B3LYP-D4/C-PCM with no outer waters gives aqueous [Ce(C2H4NO2)(OH)(H2O)5]⁺ (distorted dodecahedral, doublet, ligand bound by 1 amine N and 1 carboxyl O; ligand, in any protonation state: glycinate) a bond length from Ce to the ligand's carboxyl O of 2.464 Å, a bond length from Ce to the ligand's amine N of 2.683 Å, a bond length from Ce to hydroxide of 2.260 Å, a shortest bond length from Ce to water of 2.611 Å and a longest bond length from Ce to water of 2.698 Å. B3LYP-D4/C-PCM with no outer waters gives [Ce(C3H2O4)(H2O)8]+ in water (tricapped trigonal prismatic, doublet, ligand bound by 1 carboxyl O; ligand, in any protonation state: malonate) a bond length from Ce to the ligand's carboxyl O of 2.474 Å, a shortest bond length from Ce to water of 2.585 Å and a longest bond length from Ce to water of 2.659 Å.